HBr on GaN(10-10) with OH on all top Ga sites and H on all top N sites, one per site, 1.01 intact molecules per nm² / RPBE-D3//r²SCAN+rVV10 (remark: not checked against measurements; at best metastable, as a reacted form is lower in r2SCAN+rVV10) / adsorption energy (negative if bound): -0.28 eV
Al0.75Sc0.25N in the zinc blende structure with As on 8.33% of anion sites, unstressed, disorder represented by a single Al36Sc12N44As4 quasirandom cell / PBEsol (remark: the same calculation in HSE06 missed its lab check) / calculated band gap (counting any defect levels): 1.5 eV